DFT results

r2SCAN run on NbCr₃Al₂C₂ (space group P3m1), (0001) in-plane biaxial strain of -2% finished: volume = 12 Å³ per atom
GW (G0W0@HSE06) run on CrFBr₂ (space group Immm) finished: calculated band gap = 3.8 eV